Calculated properties

Formula, System, Method, Remark, Base-10 logarithm of the per-site reverse rate constant in s⁻¹ at 300 °C and unit coverages
reaction MoCp(CO)* → Mo(CO)* + (Cp)* on Mo(110), -, harmonic transition-state theory on r²SCAN+rVV10//rev-vdW-DF2, the same calculation in rev-vdW-DF2 missed its lab check on barriers, 7.1
the reaction O3* → O2* + O* on Ru(0001) precovered with 1.3 (Cp) per nm², 1.59 nm² cell, harmonic transition-state theory on optB88-vdW//rev-vdW-DF2, "the same calculation in rev-vdW-DF2 missed its lab check on clean surfaces' barriers; an adsorbed state may be short-lived; it may split as it lands; no saddle, as the path falls straight to the products; may be too fast, as any rise to the separated fragments isn't counted; a reactant or product has no intact minimum; further bonds break past the saddle", -14.8
Si2H6* → SiH3SiH2* + H* on the Si/Ti-terminated C54-TiSi2(131) surface (lattice parameters a < b < c), -, harmonic transition-state theory on optB88-vdW//rev-vdW-DF2, the same calculation in rev-vdW-DF2 missed its lab check on barriers; an adsorbate has partly split, 9.3
reaction Si3H8* + Cl* → SiH3SiH2SiH2* + HCl* on Mo/Si-terminated tetragonal MoSi2(110), -, harmonic transition-state theory on RPBE//rev-vdW-DF2, a bond is so stretched that an adsorbate may be little more than its pieces, 11.8
reaction BH3* + Cl* → BH2* + HCl* on Rh(111) precovered with 4.0 Cl per nm², simulation cell of 1.01 nm² in the surface plane, harmonic transition-state theory on optB88-vdW//rev-vdW-DF2, "the same calculation in rev-vdW-DF2 missed its lab check on clean surfaces' barriers; an adsorbed state may be short-lived; only an estimate, as no saddle converged", 12.1